Computed values

Formula & Space group & System & Theory & Remark & Result \\
\hline
VMo & #227 & - & r²SCAN+D3(BJ)-ATM & - & volume 14.3 Å³ per atom \\
Ta$_{10}$Nb$_3$ & #2 & Vac$_{Nb}^{0}$ defect (site 2 of 2), supercell size: 26 atoms & r2SCAN meta-GGA & - & mean outward shift of the defect site's first shell of neighbours -0.126 Å; largest shift of a host atom 0.160 Å \\
HfNiAl & #189 & (10$\bar{1}$0) face, film 11.8 angstroms in thickness & DFT (PBEsol) & - & surface energy 2.43 J/m² \\
Pd$_5$Ag$_3$ & #69 & (110) face, film 6.8 angstroms in thickness & r2SCAN meta-GGA & - & surface energy 1.30 J/m² \\
Pt$_7$Ag$_2$ & #162 & (0001) face, film 6.9 angstroms in thickness & SCAN+rVV10 & doubtful & density of states within about 0.2 eV of the Fermi level 1.335 states/eV per atom \\
Zr$_2$TiSnO$_8$ & #51 & - & MACE-MPA-0 (machine-learned potential) & - & formation energy -2.96 eV per atom \\
La$_3$As$_2$S & #71 & (010) face, film 9.0 angstroms in thickness & DFT (PBEsol) & - & work function 3.06 eV \\
NbCo & #194 & (10$\bar{1}$0) face, film 4.3 angstroms in thickness & BEEF-vdW & - & density of states within about 0.2 eV of the Fermi level 1.336 states/eV per atom; spin polarisation near the Fermi level -16.00 %; largest spin moment on one atom 0.874 μB \\